Computed values

SrLaFeSnO$_{6}$ (Pc), Sn-site Sb (SbSn), 1 in 4 by DFT-r2SCAN (remark: not the ground state) => total spin moment per cell 19 Bohr magnetons, largest on-site spin moment 3.992 Bohr magnetons
rocksalt magnesium selenide (Fm-3m), Mg-site Re (ReMg), 1 in 16 by DFT-PBEsol => total spin moment per cell 0.998 Bohr magnetons, largest on-site spin moment 0.803 Bohr magnetons